Relaxed structures from a DFT study of these cases:
- the reaction Hf(CF3COO)3* + Cl* + CF3COOH(g) → Hf(CF3COO)4* + HCl(g) at a top Hf atom (originally bonded to 4 O and 3 Cl) on chlorinated monoclinic HfO2(-111), with 9.2 Cl per nm²
- the reaction Hf(CF3COO)4* → Hf vacancy + Hf(CF3COO)4(g) at a top Hf atom (originally bonded to 4 O and 3 Cl) on chlorinated monoclinic HfO2(-111), with 9.2 Cl per nm²
- the reaction Hf* + 4 Cl* → Hf vacancy + HfCl4(g) at a top Hf atom (originally bonded to 4 O and 3 Cl) on chlorinated monoclinic HfO2(-111), with 9.2 Cl per nm²
- the reaction Hf* + 4 Cl* + 4 CF3COOH(g) → Hf vacancy + Hf(CF3COO)4(g) + 4 HCl(g) at a top Hf atom (originally bonded to 4 O and 3 Cl) on chlorinated monoclinic HfO2(-111), with 9.2 Cl per nm²
- a top Hf atom (originally bonded to 4 O and 3 Cl) carrying 3 CF3COO (the surface has 3 Cl fewer) on chlorinated monoclinic HfO2(-111), with 9.2 Cl per nm²
- a top Hf atom (originally bonded to 4 O and 3 Cl) carrying 4 CF3COO (the surface has 4 Cl fewer) on chlorinated monoclinic HfO2(-111), with 9.2 Cl per nm²

They can include metastable forms and reference structures, such as a clean host or a free molecule. Learned potentials proposed many of the starting structures, and made any amorphous part.

A slab (C8Cl20F12Hf36O68), relaxed in r2SCAN+rVV10 with the first 42 atoms held:
144
Lattice="11.8704 0 0 -4.9449 11.0328 0 0 0 30" pbc="T T F"
Cl 4.511 2.11 6
Cl -1.092 5.788 6.001
Cl 5.171 9.465 6
Cl -0.351 2.509 6.469
Cl 5.913 6.187 6.468
Cl 0.31 9.863 6.469
Cl 7.944 3.608 6.684
Cl 2.34 7.286 6.684
Cl -3.265 10.963 6.684
Cl 7.888 0.628 6.99
Cl 2.283 4.305 6.99
Cl -3.322 7.982 6.99
O 10.39 0.469 8.192
Hf 9.594 2.335 8.177
O 4.785 4.146 8.191
Hf 3.989 6.012 8.177
O -0.821 7.824 8.192
Hf -1.616 9.69 8.177
Hf 3.752 2.41 8.281
Hf -1.853 6.087 8.281
Hf 4.413 9.765 8.281
O 4.139 0.48 8.472
O -1.466 4.158 8.473
O 4.799 7.835 8.473
Hf 6.124 0.074 8.667
Hf 0.519 3.752 8.666
Hf 6.784 7.429 8.666
O 1.78 2.051 8.759
O 8.045 5.729 8.76
O 2.44 9.406 8.759
Hf 0.452 0.42 8.874
Hf 6.717 4.098 8.874
Hf 1.112 7.775 8.874
O 5.896 2.092 9.122
O 0.29 5.77 9.121
O 6.556 9.447 9.121
O -0.585 2.196 9.509
O 5.681 5.873 9.509
O 0.076 9.551 9.509
O 8.383 2.891 9.671
O 2.777 6.569 9.671
O -2.828 10.246 9.671
O 3.768 2.922 10.358
O -1.877 6.603 10.395
O 4.444 10.286 10.422
O 6.642 0.178 10.745
O 0.994 3.861 10.727
O 7.274 7.553 10.754
O 0.229 0.272 10.994
O 6.501 3.973 10.972
O 0.893 7.66 10.996
Hf 5.473 2.001 11.221
Hf -0.186 5.717 11.288
Hf 6.097 9.37 11.307
O 4.834 7.76 11.407
O 4.225 0.406 11.482
O -1.423 4.092 11.499
Hf -0.273 2.287 11.599
Hf 5.978 5.977 11.555
Hf 8.516 3.482 11.709
Hf 2.904 7.169 11.742
Hf 0.403 9.652 11.665
Hf -2.664 10.83 11.667
O -1.545 9.058 11.82
O 9.666 1.688 11.859
Hf 2.775 3.785 11.915
O 4.066 5.367 11.85
Hf 8.415 0.062 12.001
Hf -2.787 7.429 12.006
O 1.792 1.826 12.26
O 2.462 9.185 12.323
O 7.936 5.528 12.388
O 7.236 1.931 12.487
O 1.592 5.595 12.461
O -3.943 9.28 12.549
O 4.506 2.857 12.778
O -1.124 6.599 12.872
O 5.162 10.138 12.966
O -0.137 2.745 13.578
O 0.527 10.048 13.682
O 8.838 3.624 13.819
O 3.038 7.231 13.838
O -2.286 11.01 13.783
Cl 5.799 6.772 13.931
O 2.517 3.749 14.041
O -3.197 7.335 14.221
O 3.094 11.009 14.154
Hf 1.522 1.701 14.383
Hf 2.225 9.006 14.5
O 0.233 0.12 14.557
Hf 7.635 2.001 14.646
O 6.479 3.837 14.627
Hf 7.815 5.376 14.566
Hf 1.89 5.697 14.641
Hf -3.401 9.402 14.615
Hf 4.558 3.116 14.716
O -0.016 5.114 14.685
O 5.693 1.39 14.924
O -1.45 8.966 14.925
O 9.696 1.64 15.008
Hf -1.284 3.552 15.025
Hf -1.124 6.934 15.03
O 0.871 7.526 14.978
Hf 5.136 10.718 14.975
Hf -0.662 10.904 15.164
O 3.296 1.719 15.422
O -2.331 5.24 15.57
O 3.8 9.213 15.886
Cl 4.025 5.062 16.127
Cl 6.63 8.824 16.102
O 1.039 10.025 16.378
Cl 0.495 2.641 16.539
O 7.023 5.857 16.554
O 1.335 5.422 16.78
Cl -2.65 10.527 16.856
O 10.47 0.406 17.046
Cl 7.748 2.417 17.058
Cl -1.201 7.316 17.439
O 2.372 7.212 17.513
F 4.747 0.971 17.619
C 6.505 6.219 17.614
C 1.426 10.28 17.57
C 1.628 6.197 17.689
O 5.461 6.922 17.741
Hf 4.011 8.386 17.881
O 2.434 9.867 18.139
C 10.502 0.009 18.212
C 5.445 0.135 18.435
O 5.224 9.895 18.611
F 8.312 5.172 18.758
C 7.154 5.783 18.952
F 10.588 2.222 19.061
F 0.16 4.957 19.077
C 1.177 5.811 19.118
F -0.366 10.396 19.079
F 6.118 0.86 19.301
F 0.479 0.975 19.31
C 11.01 0.981 19.307
F 6.317 4.947 19.581
F 2.218 5.186 19.695
F 7.346 6.857 19.72
F 0.841 6.865 19.846
Cl 3.741 7.903 20.178
F 10.578 0.612 20.506
